DFT results

Within DFT-HSE06, AgCu₂PS₄ (space group #31) is found to have a calculated widest band gap in the vicinity of the Fermi level of 2.491 eV and a calculated energy gap between occupied and unoccupied states of 2.491 eV.
When GeSb4Te7 (amorphous) is measured, the optical gap is 0.5 eV (film, optical transmission). Within DFT-HSE06, a Zr_Sb center (site 2 of 2) in hexagonal GeSb₄Te₇ (substitution level 1/16) is found to have a calculated widest band gap in the vicinity of the Fermi level of 0.661 eV and a calculated energy gap between occupied and unoccupied states of 0.000 eV.